Computed values

- Si0.75Ba0.15Al0.1O1.4N0.27 glass: r2SCAN+rVV10 (remark: a learned potential made the glass; the cells have voids; this method failed its lab check; its conductivities tend to be low) κ_AF at 100 K 0.377 W/m-K, κ_AF at 150 K 0.542 W/m-K, κ_AF at 200 K 0.660 W/m-K, κ_AF at 250 K 0.746 W/m-K, κ_AF at 400 K 0.898 W/m-K, κ_AF at 500 K 0.952 W/m-K
- ZnO-Ga2O3-SnO2 glass (24.2 mol% Ga2O3 and 9.9 mol% SnO2, balance ZnO): r2SCAN+rVV10 (remark: a learned potential made the glass; this method failed its lab check; its conductivities tend to be low) κ_AF at 600 K 0.909 W/m-K
- In2O3-SnO2-Al2O3 glass (38.8 mol% In2O3 and 16.3 mol% Al2O3, balance SnO2): r2SCAN+rVV10 (remark: a learned potential made the glass; this method failed its lab check; its conductivities tend to be low) κ_AF at 100 K 0.421 W/m-K, κ_AF at 150 K 0.566 W/m-K, κ_AF at 200 K 0.669 W/m-K, κ_AF at 250 K 0.743 W/m-K, κ_AF at 400 K 0.859 W/m-K, κ_AF at 500 K 0.895 W/m-K
- Hf0.8Al0.2O0.76N0.76 glass: r2SCAN+rVV10 (remark: a learned potential made the glass; this method failed its lab check; its conductivities tend to be low) κ_AF at 600 K 0.944 W/m-K
- P0.1Te0.3Se0.6 glass: r2SCAN+rVV10 (remark: a learned potential made the glass; this method failed its lab check; its conductivities tend to be low) κ_AF at 600 K 0.133 W/m-K
- Te68In18Ag14 glass: r2SCAN+rVV10 (remark: a learned potential made the glass; this method failed its lab check; its conductivities tend to be low) κ_AF at 100 K 0.137 W/m-K, κ_AF at 150 K 0.142 W/m-K, κ_AF at 200 K 0.144 W/m-K, κ_AF at 250 K 0.145 W/m-K, κ_AF at 400 K 0.146 W/m-K, κ_AF at 500 K 0.147 W/m-K
- Zn0.65In0.25Sn0.1O1.225 glass: r2SCAN+rVV10 (remark: a learned potential made the glass; this method failed its lab check; its conductivities tend to be low) κ_AF at 100 K 0.468 W/m-K, κ_AF at 150 K 0.606 W/m-K, κ_AF at 200 K 0.700 W/m-K, κ_AF at 250 K 0.762 W/m-K, κ_AF at 400 K 0.856 W/m-K, κ_AF at 500 K 0.883 W/m-K
- Sc2O3/MgO-doped HfO2 glass (7 mol% Sc2O3 and 5.3 mol% MgO): r2SCAN+rVV10 (remark: a learned potential made the glass; this method failed its lab check; its conductivities tend to be low) κ_AF at 600 K 1.01 W/m-K